PbSe<sub>2</sub>Sn<sub>2</sub>Te(11-20) in No. 156, 4.3 Å film; HISS+SOC; electron affinity (EA) 3.6 eV
ordered Sr<sub>0.5</sub>Ca<sub>0.5</sub>Te<sub>2</sub>(100) in No. 125, 10.3 Å film; LDA; electron affinity (EA) 4.1 eV
AuBa<sub>2</sub>N(11-20) in No. 160, 4.0 Å film; HISS; electron affinity (EA) 1.4 eV
Mg3S2Se in Cc, (010) surface, 6.1 Å film; r2SCAN; electron affinity (EA) 2.8 eV
In5N2PAs2 in R3m, (11-20) surface, 7.9 Å film; HSE06; electron affinity (EA) 4.4 eV
AgBS2 in P21, (001) surface, 14.2 Å film; mTASK; electron affinity (EA) 3.4 eV
Fe2HfF8 in I-42m, (110) surface, 10.4 Å film; HSE06; electron affinity (EA) 3.5 eV
MnO<sub>4</sub>Pd, Cl replacing O (next to 2 Mn and 1 Pd) in a sheet, 1 in 24; r²SCAN+rVV10 (remark: not the ground state; doubtful); electron affinity (EA) 6.3 eV
chromium(II) bromide(001) in No. 136, 9.4 Å film; HISS; electron affinity (EA) 3.7 eV
Ag<sub>2</sub>Cr<sub>2</sub>S<sub>6</sub>Sn(010) in No. 12, 10.7 Å film; HSE06; electron affinity (EA) 4.3 eV
Ag<sub>2</sub>CaS<sub>4</sub>Sn(100) in No. 121, 15.3 Å film; r²SCAN+D3(BJ)-ATM; electron affinity (EA) 4.2 eV
Cs2AgCuO4 in Amm2, (010) surface, 13.0 Å film; HSE06; electron affinity (EA) 2.2 eV